DFT results

Q: What does r2SCAN give for Cm2Tl3Pb3 (space group Pmmm, no. 47)?
A: The mean Bader charge (Cm) is 1.28 e, the mean Bader charge (Tl) is -0.41 e and the mean Bader charge (Pb) is -0.44 e.

Q: What does r2SCAN+rVV10 give for KMgBi (space group P4/nmm)?
A: The mean Bader charge (K) is 0.75 e, the mean Bader charge (Mg) is 1.50 e and the mean Bader charge (Bi) is -2.24 e.

Q: What does r2SCAN give for CaMg4In15 (space group P4/mmm, no. 123)?
A: The mean Bader charge (Ca) is 1.31 e, the mean Bader charge (Mg) is 1.45 e and the mean Bader charge (In) is -0.47 e.

Q: What does r2SCAN+rVV10 give for C13H9BrF5N (space group Pc, no. 7)?
A: The mean Bader charge (C) is 0.28 e, the mean Bader charge (H) is 0.17 e, the mean Bader charge (N) is -1.14 e, the mean Bader charge (Br) is -0.71 e and the mean Bader charge (F) is -0.68 e.

Task: estimate the r2SCAN result for BiNb3O9 (space group P21/m, no. 11).
Answer: mean Bader charge (Bi) 2.09 e, mean Bader charge (Nb) 2.90 e and mean Bader charge (O) -1.20 e

Q: What does r2SCAN+rVV10 give for Ca2Ag2USe6 (space group C2/m, no. 12)?
A: The mean Bader charge (Ag) is 0.36 e, the mean Bader charge (Ca) is 1.49 e, the mean Bader charge (U) is 1.99 e and the mean Bader charge (Se) is -0.95 e.

Q: What does r2SCAN give for YbB12 (space group Fm-3m, no. 225)?
A: The mean Bader charge (Yb) is 1.65 e and the mean Bader charge (B) is -0.14 e.

Q: What does r2SCAN give for Pd9Ga2Sb (space group P4/mmm)?
A: The mean Bader charge (Pd) is -0.23 e, the mean Bader charge (Ga) is 0.68 e and the mean Bader charge (Sb) is 0.70 e.

Task: estimate the r2SCAN result for ordered Cd0.5Zn0.5S (space group P3m1, no. 156).
Answer: mean Bader charge (Cd) 0.93 e, mean Bader charge (Zn) 0.98 e and mean Bader charge (S) -0.95 e

Q: What does r2SCAN+rVV10 give for Eu6In2NH (space group Fm-3m, no. 225)?
A: The mean Bader charge (Eu) is 1.09 e, the mean Bader charge (In) is -1.96 e, the mean Bader charge (N) is -1.85 e and the mean Bader charge (H) is -0.77 e.

Task: estimate the r2SCAN+U result for V4O5F7 (space group P1).
Answer: mean Bader charge (V) 2.33 e, mean Bader charge (O) -0.88 e and mean Bader charge (F) -0.70 e

Task: estimate the r2SCAN+rVV10 result for K2MoO2S2 (space group C2/c, no. 15).
Answer: mean Bader charge (K) 0.86 e, mean Bader charge (Mo) 2.19 e, mean Bader charge (O) -1.03 e and mean Bader charge (S) -0.92 e

Task: estimate the r2SCAN+rVV10 result for Tl3Br5Cl (space group C2/m, no. 12).
Answer: mean Bader charge (Tl) 0.96 e, mean Bader charge (Br) -0.46 e and mean Bader charge (Cl) -0.60 e

Q: What does r2SCAN give for Co3Pt2Ga8 (space group Cmmm)?
A: The mean Bader charge (Co) is -0.45 e, the mean Bader charge (Pt) is -1.24 e and the mean Bader charge (Ga) is 0.48 e.

Task: estimate the r2SCAN result for BaYSn2 (space group P4/mmm, no. 123).
Answer: mean Bader charge (Ba) 1.15 e, mean Bader charge (Y) 1.55 e and mean Bader charge (Sn) -1.35 e

Task: estimate the r2SCAN result for CoRh2Ir (space group I-4m2, no. 119).
Answer: mean Bader charge (Co) 0.53 e, mean Bader charge (Rh) -0.08 e and mean Bader charge (Ir) -0.36 e

Q: What does r2SCAN give for BaCo12B6 (space group R-3m, no. 166)?
A: The mean Bader charge (Ba) is 1.22 e, the mean Bader charge (Co) is 0.10 e and the mean Bader charge (B) is -0.40 e.

Q: What does r2SCAN give for ordered YPt2In0.5Al1.5 (space group P-4m2, no. 115)?
A: The mean Bader charge (Y) is 1.84 e, the mean Bader charge (Pt) is -2.34 e, the mean Bader charge (In) is 0.29 e and the mean Bader charge (Al) is 1.80 e.

Task: estimate the r2SCAN result for KLi3O2 (space group P21/c).
Answer: mean Bader charge (K) 0.77 e, mean Bader charge (Li) 0.87 e and mean Bader charge (O) -1.69 e

Task: estimate the r2SCAN result for SmFeSi (space group P4/nmm, no. 129).
Answer: mean Bader charge (Sm) 1.31 e, mean Bader charge (Fe) -0.14 e and mean Bader charge (Si) -1.18 e

Task: estimate the r2SCAN result for Rb2PbP2O7 (space group C2/c, no. 15).
Answer: mean Bader charge (Rb) 0.89 e, mean Bader charge (Pb) 1.56 e, mean Bader charge (P) 3.84 e and mean Bader charge (O) -1.57 e

Task: estimate the r2SCAN result for Ca5Ag2Si2 (space group Cmce, no. 64).
Answer: mean Bader charge (Ca) 1.33 e, mean Bader charge (Ag) -1.45 e and mean Bader charge (Si) -1.88 e

Q: What does r2SCAN+rVV10 give for FrHg5Cl11 (space group C2/m, no. 12)?
A: The mean Bader charge (Fr) is 0.88 e, the mean Bader charge (Hg) is 0.90 e and the mean Bader charge (Cl) is -0.49 e.

Task: estimate the r2SCAN result for MgAu6Ge (space group I4/mmm, no. 139).
Answer: mean Bader charge (Mg) 1.65 e, mean Bader charge (Au) -0.36 e and mean Bader charge (Ge) 0.49 e

Q: What does r2SCAN give for Zr6B2CS3 (space group C2/m)?
A: The mean Bader charge (Zr) is 1.78 e, the mean Bader charge (B) is -2.12 e, the mean Bader charge (C) is -2.18 e and the mean Bader charge (S) is -1.41 e.

Q: What does r2SCAN+rVV10 give for vacancy-ordered double perovskite Cs2TeBr6 (space group Fm-3m)?
A: The mean Bader charge (Cs) is 0.86 e, the mean Bader charge (Te) is 1.42 e and the mean Bader charge (Br) is -0.52 e.

Task: estimate the r2SCAN result for ε-Cu15Si4.
Answer: mean Bader charge (Cu) -0.01 e and mean Bader charge (Si) 0.03 e

Q: What does r2SCAN give for Y3Au2Si3 (space group Cmcm, no. 63)?
A: The mean Bader charge (Y) is 1.62 e, the mean Bader charge (Au) is -1.34 e and the mean Bader charge (Si) is -0.73 e.

Task: estimate the r2SCAN+rVV10 result for Cs3La3CeS8 (space group R-3m, no. 166).
Answer: mean Bader charge (Cs) 0.81 e, mean Bader charge (La) 1.93 e, mean Bader charge (Ce) 1.97 e and mean Bader charge (S) -1.27 e

Q: What does r2SCAN give for Cs2KZn2F7 (space group I4/mmm, no. 139)?
A: The mean Bader charge (Cs) is 0.90 e, the mean Bader charge (K) is 0.90 e, the mean Bader charge (Zn) is 1.51 e and the mean Bader charge (F) is -0.82 e.

Task: estimate the r2SCAN result for Ti2Pt9Ga (space group P4/mmm, no. 123).
Answer: mean Bader charge (Ti) 1.71 e, mean Bader charge (Pt) -0.48 e and mean Bader charge (Ga) 0.95 e

Q: What does r2SCAN give for Ba2LaTeO6 (space group I4/m, no. 87)?
A: The mean Bader charge (Ba) is 1.59 e, the mean Bader charge (La) is 2.07 e, the mean Bader charge (Te) is 2.74 e and the mean Bader charge (O) is -1.33 e.